Computed values

r2SCAN+rVV10 predicts that HfMnIr$_{2}$ (Pmmm) has a density of states N(E) averaged over approximately E$_{F}$ ± 0.4 eV of 0.323 states/eV per atom and a largest atomic spin magnetic moment of 3.929 μ_B. v2-sregTM gives Ni substituting for Pd (4-fold site) in Pd2Si (P31m) (1 in 18) a density of states N(E) averaged over approximately E$_{F}$ ± 0.4 eV of 0.231 states/eV per atom. optB88-vdW predicts that Y$_{3}$Cu$_{4}$Si$_{4}$ (C2/m) has a density of states N(E) averaged over approximately E$_{F}$ ± 0.4 eV of 0.242 states/eV per atom. GGA-PBEsol gives a neutral Ga-on-Cu antisite in YCu4Ga8 (C2/m) (26-atom cell) a density of states N(E) averaged over approximately E$_{F}$ ± 0.4 eV of 0.301 states/eV per atom. r²SCAN predicts that a Pb-for-Al substitution (site 3 of 3) in CuAl$_{5}$ (P-3m1) (sublattice concentration 1/20) has a density of states N(E) averaged over approximately E$_{F}$ ± 0.4 eV of 0.367 states/eV per atom. GGA-PBEsol gives a Bi-for-Ti substitution in A15 Ti$_{3}$Pt (sublattice concentration 1/24) a density of states N(E) averaged over approximately E$_{F}$ ± 0.4 eV of 1.134 states/eV per atom. rSCAN predicts that Lu substituting for Nb (6-fold site) in Nb3B2 (P4/mbm) (16.7% Lu) has a density of states N(E) averaged over approximately E$_{F}$ ± 0.4 eV of 0.467 states/eV per atom. GGA-PBEsol gives a Si-for-Ga substitution (11-fold site) in TiIrGa$_{5}$ (P4/mmm) (10% Si doping) a density of states N(E) averaged over approximately E$_{F}$ ± 0.4 eV of 0.447 states/eV per atom. r2SCAN+SOC predicts that a Be-for-In substitution in InTe (Fm-3m) (sublattice concentration 1/16) has a density of states N(E) averaged over approximately E$_{F}$ ± 0.4 eV of 0.411 states/eV per atom. HSE gives VMo$_{4}$Ge$_{3}$ (C2/c) a density of states N(E) averaged over approximately E$_{F}$ ± 0.4 eV of 0.432 states/eV per atom. r²SCAN gives a Fe-for-Pt substitution (site 1 of 5) in Pt$_{12}$AuSb$_{3}$ (P4/mmm) (sublattice concentration 1/24) a density of states N(E) averaged over approximately E$_{F}$ ± 0.4 eV of 0.476 states/eV per atom, a spin polarization P close to the Fermi level of -8.42 %, a net spin magnetic moment per cell of 3.605 μ_B and a largest atomic spin magnetic moment of 3.522 μ_B. PBEsol+SOC predicts that NiSn$_{4}$ (P4/nbm) has a density of states N(E) averaged over approximately E$_{F}$ ± 0.4 eV of 0.479 states/eV per atom.